Simulation summary

tetragonal TmNi₂B₂C in I4/mmm by BEEF-vdW (remark: 4f moments left out) => net magnetic moment 0.00 μB per atom
monoclinic CaCuP₂O₇ in P2₁/c by HSE06+D3 (remark: in its own antiferromagnetic order) => net magnetic moment 0.00 μB per atom
hcp Co in P63/mmc by HSEsol => net magnetic moment 1.85 μB per atom [expt.: saturation moment per atom 1.74 μB (hcp, bulk)]
B2 LuIr in Pm3̄m by HSE06 hybrid DFT => net magnetic moment 0.00 μB per atom